With HSE06+D3(BJ)//r2SCAN+rVV10, we obtain for a single W adatom on Si(100)-(2×1), with one Cl on each dimer atom (including any reaction with the surface) (remark: the same calculation in r2SCAN+rVV10 missed its lab check; an atom lies within the surface; it reacts with the surface, and a lower structure may well be missing) an adatom adsorption energy vs. free atom, sign chosen so that positive means bound of 5.09 eV. With r2SCAN, we obtain for a Zn atom (bonded to 5 O; 3.03 Å from the defect) at an O vacancy holding two H (charge +2; as one H on metal and a hydroxyl; the missing O was bonded to 1 In and 3 Zn; nearest metals Zn at 1.9 Å, Zn at 2.0 Å, In at 2.2 Å, Zn at 2.2 Å and Zn at 2.8 Å) in amorphous In-Zn oxide (In:Zn = 1:2) (remark: not checked against measurements; a learned potential made the glass; without the cell's charged background, about 0.2 eV higher per unit of positive charge; with the core hole its sign may differ) a Zn 1s XPS binding energy shift (initial-state approximation) referenced to the mean of all Zn sites in the defect-free film of 0.01 eV and a Zn 1s binding energy shift without final-state effects, relative to the same atom in the absence of the defect of -0.02 eV. With r2SCAN ΔSCF on r2SCAN+rVV10 geometries, we obtain for a surface Ti atom (bonded to H and 9 Ti, and to N, C and Si of the adsorbate; 0.3 Å above the adsorbate-free surface's top heavy atom) beside reacted SiMe2(NMe2)2 (split into C4H10NSi (on Ti), 2 × H (on Ti) and C2H6N (on Ti)) on bare Ti(0001) (coverage 0.84 per nm²) (remark: its lab check passed, but had no case like this; other products may be lower) a Ti 2p3/2 binding energy (referenced to the Fermi level, calibrated to one measured line) of 453.99 eV, a Ti 2p3/2 relative binding energy (substrate line set to zero) of 0.26 eV, a Ti 2p3/2 initial-state shift vs. the substrate line of 0.39 eV and a final-state contribution to the Ti 2p3/2 core-level shift relative to the substrate peak of -0.13 eV. Calculations on a Si dangling bond (Si₂Ge back-bonds) near the interface of HfO2/SiO2 with Si0.75Ge0.25(001) strained to the Si lattice (0.4 Å into the Si0.75Ge0.25 from interface 1, the upper (001) face of Si0.75Ge0.25 against SiO2, total charge 0, reaction: Si• + HF → Si-F + H) with RPBE (remark: one path at one site in one model; not checked against measurements) yield a total-energy change from separated reactants to separated products of 0.43 eV. With optB88-vdW//rev-vdW-DF2, we obtain for the reaction Ru(cod)(CO)3* → Ru(CO)3* + cod* on Ru(0001) precovered with 7.5 O per nm² (1.59 nm² cell, cod: 1,5-cyclooctadiene) (remark: the same calculation in rev-vdW-DF2 missed its lab check on clean surfaces' barriers; a ligand is bound by another atom than usual; the barrier may be far too high, as the path may not begin at the reactant's lowest pose; only an estimate, as no saddle converged) an E_a from the adsorbed reactant of 1.73 eV. With RPBE//rev-vdW-DF2, we obtain for the CH3C(CH3)OH/Pt(111) adsorption system (remark: the same calculation in rev-vdW-DF2 missed its lab check) a formation energy taking CH4(g), H2O(g) and H2(g) as reference states of 3.11 eV. With HISS, we obtain for Ti on B's site in cubic BAs (space group F-43m) (net spin 1 μB at charge 0 and 2 μB at charge -1) (remark: such values missed their lab check) a full width at half maximum of the emission band at 0 K for electron capture at charge 0 of 0.07 eV and an emission FWHM at 0 K for hole capture in charge state -1 of 0.07 eV. With ωB97M(2) with measured sublimation enthalpies, we obtain for the Rh(CH2CHCH2)(CO)2 + O2 reaction Rh(CH2CHCH2)(CO)2(g) + 3 O2(g) → Rh(s) + 3 CO2(g) + 2 CO(g) + 5/2 H2(g) (remark: the same calculation in ωB97M-V missed its lab check) an enthalpy of reaction at 298 K of -12.02 eV. With G0W0@ωB97X-D3(BJ)//ωB97X-D3(BJ), we obtain for gaseous CoCp(PMe3) (name: (cyclopentadienyl)(trimethylphosphine)cobalt) (remark: not checked against measurements) a negative of the energy of occupied level 13 relative to vacuum, counted from the highest, degenerate levels grouped of 12.1 eV, a negative of the energy of occupied level 14 relative to vacuum, counted from the highest, degenerate levels grouped of 12.3 eV, a negative of the energy of occupied level 15 relative to vacuum, counted from the highest, degenerate levels grouped of 12.6 eV, a negative of the energy of occupied level 16 relative to vacuum, counted from the highest, degenerate levels grouped of 12.7 eV, a negative of the energy of occupied level 17 relative to vacuum, counted from the highest, degenerate levels grouped of 13.0 eV and a negative of the energy of occupied level 18 relative to vacuum, counted from the highest, degenerate levels grouped of 13.0 eV. With PBEsol on r2SCAN geometries, we obtain for vacancy-mediated Fe diffusion in Mo3Si (space group Pm-3n, cubic) (occupying the Mo lattice site, associated with a missing Mo atom) (remark: the same calculation in r2SCAN missed its lab check; an upper bound) a Q at fixed vacancy concentration of 2.12 eV. With r2SCAN+rVV10, we obtain for a freestanding (112)-oriented tetragonal HfO2 (P42/nmc) thin film with a thickness of 8 cation layers (orientation given for a 3.6 × 3.6 × 5.2 Å bulk cell, each surface carrying 1 adsorbed NH3 per 36 Å²) (remark: not checked against measurements; it may have no barrier to the lower form; sensitive to the arrangement of H; only metastable; the k-mesh can miss a band edge) an ionisation energy on the higher-vacuum-level side of 6.11 eV, a surface ionization potential on the side where the vacuum level lies lower of 6.03 eV, an EA (higher-vacuum-level surface) of 2.27 eV and an E_vac − E_CBM on the side where the vacuum level is lower of 2.19 eV. Calculations on Pd on a lattice site (Pd_Ge) in α-Ge (at the measured lattice, charge 0, atom: Ge with 1 Pd at 2.38 Å and 3 Ge at 2.40 to 2.46 Å, 2.4 Å from the defect) with PBEsol ΔSCF on r2SCAN geometries (remark: such values missed their lab check; the ground state's spin is unsure; one k-point can split like atoms by about 0.3 eV; less sure, as charge may have moved towards the hole) yield a ΔE_B(Ge 2p) relative to the perfect crystal of -0.63 eV.